DFT results

According to HISS, the Cu3Au-type Pt3In (311) surface (7.2 Å film) (remark: doubtful: it includes the strain energy of another functional's geometry) has a surface energy per unit area of 1.88 J m⁻².

According to vdW-DF2, the Bi_Ba defect (site 2 of 2) in 9R-barium ruthenium trioxide (1 in 6) (remark: doubtful: it includes the strain energy of another functional's geometry) has a ΔE_sub of 5.00 eV.

According to HSEsol, the tetragonal Sc4AsTe3 (100) surface (I4/mmm) (11.4 Å film) has a work function φ of 3.30 eV.

At the HSE level, orthorhombic titanium tungsten silicide (TiWSi) (Pnma) shows a calculated energy gap of 0.00 eV.

According to GGA-PBEsol, the Cd_Y defect (site 1 of 3) in monoclinic yttrium sesquioxide (C2/m) (1 in 18) has a ΔE_sub of 8.11 eV.

At the HSE level, the cubic thallous chloroplatinate (111) surface (Fm-3m) (22.4 Å film) shows a surface energy per unit area of 0.05 J m⁻².

According to DFT-LDA, the neutral v_Ni defect in tetragonal lithium nickel phosphide (LiNi2P2) (I4/mmm) (25-atom cell, from the pure elements) (remark: doubtful: it includes the strain energy of another functional's geometry) has an E_f of 1.57 eV.

At the GGA-PBEsol level, monoclinic potassium thallium sulfide (KTlS) (P21/m) shows a compression modulus of 19 GPa.

At the HSE level, a neutral Zn vacancy in RuZnSn4 (I4/mcm) (24-atom cell, from the pure elements) (remark: doubtful: it includes the strain energy of another functional's geometry) shows an E_f of 0.10 eV.

At the GGA-PBEsol level, VIr2TeSe5 (Cm) shows a DOS near EF (about ±0.4 eV) of 0.555 states/eV per atom, a spin polarization near the Fermi level of 3.55 %, a maximum site-projected spin moment of 0.147 μB and a mixing enthalpy with respect to C2/m VIr2Te6 and C2/m VIr2Se6 of 22.83 meV per atom.

According to r²SCAN, a neutral Sb vacancy (site 2 of 6) in InGaAl2Sb4 (Amm2) (32-atom cell) has an average nearest-neighbor outward relaxation at the defect site of -0.237 Å and a max. displacement of host atoms of 1.194 Å.

At the GGA-PBEsol level, tetragonal vanadium boride (V3B2) (P4/mbm) shows a unit-cell parameter a of 5.676 Å and a unit cell dimension c of 2.984 Å. In experiments on V3B2 (P4/mbm), a = 5.746, c = 3.032 Å.

According to r²SCAN, Au substituting for Zn (site 2 of 3) in BaZn5 (Cmcm) (1 in 20) has a DOS near EF (about ±0.4 eV) of 0.397 states/eV per atom.

At the HSE level, tetragonal Ag-Cu compound AgCu2 (I4/mmm) shows a DOS near EF (about ±0.4 eV) of 0.220 states/eV per atom.

According to r²SCAN, Sr2MnTeO6 (I4/m) (remark: not the ground state) has a total magnetic moment per atom of 0.50 μB/atom.

At the r2SCAN+SOC level, the trigonal platinum monoboride (10-10) surface (P-3m1) (13.3 Å film) shows a work function φ of 5.47 eV.

At the PET-OMat-S (machine-learned potential) level, the tetragonal Ru-Fe-Ir compound Ru4FeIr4 (101) surface (I4/mmm) (13.6 Å film) shows a surface energy per unit area of 3.01 J m⁻².

At the GGA-PBEsol level, tetragonal Mn-Fe compound MnFe7 (P4/mmm) shows a unit-cell parameter a of 3.942 Å and a unit cell dimension c of 5.556 Å.

At the SCAN level, tetragonal B5N4P (I-4m2) shows a calculated energy gap of 0.68 eV.

According to HSE, the neutral S_i defect in monoclinic Zn7S4Se3 (Cm) (28-atom cell) has a calculated largest spacing between adjacent energy levels near the Fermi level of 2.666 eV and a calculated energy separation between the highest filled and lowest empty states of 2.666 eV.

According to mBEEF, hexagonal W3PN2 (P-62c) has a DOS near EF (about ±0.4 eV) of 0.466 states/eV per atom.

According to GGA-PBEsol, hexagonal Mg-Ru-Pd-Sn compound Mg3RuPd2Sn3 (P-62m) has a V/N of 18.3 Å³ per atom.

At the DFT-LDA level, a sheet of CoTeI (Pmmn) (1 layer) shows a cleavage energy of 0.22 J m⁻².

At the AM05 level, a (110) film of YMnAu4 (about 8 Å thick, with Ag for the outermost Au) shows a total magnetic moment per atom of 0.68 μB/atom.